{"formula": "trigonal Ge2SnSSe2", "sg": "P-3m1", "xc": "PBEsol", "energy of formation [eV per atom]": -0.30}
{"formula": "tetragonal Mg2Hf2Sc intermetallic", "sg": "I4/mmm", "xc": "SevenNet-0 (machine-learned potential)", "energy of formation [eV per atom]": 0.10}
{"formula": "tetragonal Sc2PtCu2 intermetallic", "sg": "I4/mmm", "xc": "r2SCAN", "energy of formation [eV per atom]": -0.69}
{"formula": "rhombohedral strontium niobium antimonide SrNbSb2", "sg": "R-3m", "xc": "optB88-vdW", "remark": "doubtful: it includes the strain energy of another functional's geometry", "energy of formation [eV per atom]": -0.45}
{"formula": "tetragonal platinum aluminum silicide Pt12AlSi3", "sg": "P4/mmm", "xc": "PBEsol", "energy of formation [eV per atom]": -0.47}
{"formula": "MnCoNbSi2", "sg": "I-4m2", "xc": "LDA", "remark": "not the ground state; doubtful", "energy of formation [eV per atom]": -0.45}
{"formula": "monoclinic InSb3STe5", "sg": "Cm", "xc": "PET-OMAD-S (machine-learned potential)", "remark": "doubtful: it includes the strain energy of another functional's geometry", "energy of formation [eV per atom]": -0.17}
{"formula": "monoclinic TiGeSi2O8", "sg": "Pm", "xc": "r2SCAN", "energy of formation [eV per atom]": -2.72}
{"formula": "monoclinic Pd3Cu7 intermetallic", "sg": "C2/m", "xc": "LDA", "remark": "doubtful: it includes the strain energy of another functional's geometry", "energy of formation [eV per atom]": -0.06}
{"formula": "orthorhombic B3Al4As6Sb", "sg": "Imm2", "xc": "PBEsol", "energy of formation [eV per atom]": -0.01}
{"formula": "TaNbCo4", "sg": "P-6m2", "xc": "r2SCAN", "energy of formation [eV per atom]": -0.10}
{"formula": "orthorhombic Mo4Co3Ir intermetallic", "sg": "Pmm2", "xc": "SCAN+rVV10", "remark": "doubtful: it includes the strain energy of another functional's geometry", "energy of formation [eV per atom]": 0.02}
{"formula": "monoclinic strontium calcium silver oxide SrCaAg2O4", "sg": "C2/m", "xc": "HSE06", "energy of formation [eV per atom]": -1.48}
{"formula": "hexagonal Ti4ZrSiN2", "sg": "P-6m2", "xc": "PBEsol", "energy of formation [eV per atom]": -1.20}
{"formula": "cubic silver germanide Ag3Ge", "sg": "Pm-3m", "xc": "SOGGA11", "remark": "doubtful: it includes the strain energy of another functional's geometry", "energy of formation [eV per atom]": 0.07}
{"formula": "tetragonal tungsten molybdenum silicide W2MoSi2", "sg": "P4/mbm", "xc": "BEEF-vdW", "energy of formation [eV per atom]": -0.07}
{"formula": "rhombohedral holmium thallium selenide HoTlSe2", "sg": "R-3m", "xc": "PET-OMat-S (machine-learned potential)", "energy of formation [eV per atom]": -1.39}
{"formula": "tetragonal LaReIn5 intermetallic", "sg": "P4/mmm", "xc": "r2SCAN", "energy of formation [eV per atom]": -0.20}
{"formula": "tetragonal Ag4Ir5 intermetallic", "sg": "I4/mmm", "xc": "MACE-MPA-0 (machine-learned potential)", "energy of formation [eV per atom]": 0.10}
{"formula": "InSbSTe2", "sg": "Cm", "xc": "LDA", "remark": "doubtful: it includes the strain energy of another functional's geometry", "energy of formation [eV per atom]": -0.03}
{"formula": "MoCu3Co2", "sg": "P-6m2", "xc": "PBEsol", "energy of formation [eV per atom]": 0.27}
{"formula": "orthorhombic MgPd2 intermetallic", "sg": "Pnma", "xc": "PET-OMat-S (machine-learned potential)", "energy of formation [eV per atom]": -0.60}
{"formula": "hexagonal Hf3PtCu2Zn3 intermetallic", "sg": "P-62m", "xc": "WC", "remark": "doubtful: it includes the strain energy of another functional's geometry", "energy of formation [eV per atom]": -0.39}
{"formula": "orthorhombic cadmium magnesium zinc telluride CdMg2ZnTe4", "sg": "Pmm2", "xc": "MS1", "energy of formation [eV per atom]": -0.70}
{"formula": "cubic W3Au intermetallic", "sg": "Pm-3n", "xc": "AM05", "energy of formation [eV per atom]": 0.31}
{"formula": "cubic tricopper arsenide (Cu3As)", "sg": "Pm-3n", "xc": "PBEsol", "energy of formation [eV per atom]": 0.10, "experiment": "Cu3As (phase not stated): formation enthalpy = -2.8 kcal/mol (298 K)"}
{"formula": "orthorhombic TaPd2 intermetallic", "sg": "Immm", "xc": "LAK", "remark": "doubtful: it includes the strain energy of another functional's geometry", "energy of formation [eV per atom]": -0.30}
{"formula": "tetragonal Mg3LiAg2 intermetallic", "sg": "P4/mmm", "xc": "LDA", "remark": "doubtful: it includes the strain energy of another functional's geometry", "energy of formation [eV per atom]": -0.21}
{"formula": "tetragonal barium cerium manganese oxide BaCeMn2O6", "sg": "P4/mmm", "xc": "PBEsol", "energy of formation [eV per atom]": -2.54}
{"formula": "tetragonal mercury zinc sulfide HgZn4S5", "sg": "I-4", "xc": "HSE06", "energy of formation [eV per atom]": -0.79}
{"formula": "monoclinic Bi2SnGeSb2Te8", "sg": "Pm", "xc": "rev-vdW-DF2", "energy of formation [eV per atom]": -0.18}
{"formula": "VPd2Ge", "sg": "I4/mmm", "xc": "OFR2", "remark": "not the ground state; doubtful: it includes the strain energy of another functional's geometry", "energy of formation [eV per atom]": -0.30}